Computed values

r2SCAN meta-GGA gives MnFe2PtNi2 in P2/m a density of states N(E) averaged over approximately EF ± 0.2 eV of 0.520 states/eV per atom, a spin polarisation of the electronic states near the Fermi level of -37.49 % and a largest local magnetic moment (spin contribution) of 3.588 Bohr magnetons.
RPA@r²SCAN gives B5N3As2 in Cm a ΔHf of -0.23 eV atom⁻¹.
GGA-PBEsol gives FeCo4Pd8 in C2/m (external pressure of 8 GPa) (remark: doubtful: the average over energy may be far from the value at the Fermi level itself, and can even change the other way) a density of states N(E) averaged over approximately EF ± 0.4 eV of 1.031 states/eV per atom.
PET-MAD-S 1.6+D3(BJ) (machine-learned potential) gives TiSn3SSe7 in P3m1 (+0.75% biaxial strain in the (0001) plane) a strain energy of 1.194 meV/atom and a mean in-plane stress (negative in compression) of 1.012 GPa.
PET-OMat-S (machine-learned potential) gives Sn4Si3 in R3m an elastic stiffness constant C44 of 23.85 GPa, a νH of 0.260, an empirical-model Hv of 4.105 GPa, a polycrystalline P-wave velocity of 4.287 km s⁻¹, a S-wave velocity of the polycrystalline material of 2.442 km s⁻¹ and an elastic Debye temperature θD of 262.8 K.
DFT-LDA gives L12 TiPd3 in Pm-3m (+2.4% biaxial strain in the (111) plane) (remark: without LO-TO splitting) a highest phonon wavenumber at q = 0 (without LO–TO splitting) of 223 cm⁻¹.
r2SCAN meta-GGA gives TaPtGe in P21/m a ρ of 15.34 g/cm3, a mean nearest-neighbor separation of 2.565 Å, a lattice parameter a of 4.257 Å, a b of 3.524 Å, a unit-cell parameter c of 6.588 Å and a conventional-cell β of 100.6 degrees.
mBEEF gives HfPt6Ag in Amm2 (remark: doubtful: it includes the strain energy of another functional's geometry) a ΔHf of -0.58 eV atom⁻¹.
PBEsol+SOC gives FeMn in Pm-3m (remark: doubtful: it includes the strain energy of another functional's geometry) a total energy with respect to the Pmma structure of 231.2 meV/atom.
HSE06 hybrid DFT gives K2TlInSb2 in Cm a V/N of 37.5 A^3/atom.
SCAN+rVV10 predicts that Mg2SiS4 in P-3m1 (+2% uniaxial deformation along [11-20], cell otherwise fixed) has a hole effective mass mh* harmonically averaged over directions of 1.863 m0.
DFT-LDA predicts that Nb5Cd in Cmmm has a V/N of 17.6 A^3/atom.